r2SCAN predicts that Rh5In7 in #107 has a volume of 19.7 Å³/atom.
r2SCAN+U predicts that MgNiP2O7 in P-1 has a volume of 10.9 Å³/atom.
r2SCAN gives Sc3NpS6 in #11 a volume of 20.7 Å³/atom.
r2SCAN+rVV10 gives ordered Cs0.8K0.2I in #139 a volume of 54.1 Å³/atom.
r2SCAN+rVV10 gives RbScGa2Cl6 in #146 a volume of 29.4 Å³/atom.
r2SCAN+rVV10 gives C8H5NO4 in #33 a volume of 9.9 Å³/atom.
r2SCAN+rVV10 predicts that ZrGeTe3Se in Cmc21 has a volume of 29.0 Å³/atom.
r2SCAN predicts that Ca2Ni4ZnP3 in P-4m2 has a volume of 14.5 Å³/atom.
r2SCAN predicts that ThZn3Ga in I4mm has a volume of 18.6 Å³/atom.
r2SCAN gives Ni3Ru2Pt4 in #12 a volume of 13.5 Å³/atom.
r2SCAN+rVV10 predicts that Rb4PdPtAs2 in C2/m has a volume of 29.7 Å³/atom.
r2SCAN+U predicts that Na3Ti2VO6 in P-1 has a volume of 10.8 Å³/atom.
r2SCAN gives BaNi6As2 in P4/mmm a volume of 15.8 Å³/atom.
r2SCAN+rVV10 predicts that Ba3U2SnS9 in #164 has a volume of 27.6 Å³/atom.
r2SCAN+rVV10 gives BaSrZnS3 in #62 a volume of 24.8 Å³/atom.
r2SCAN+rVV10 gives Li2BeBr4 in #121 a volume of 25.7 Å³/atom.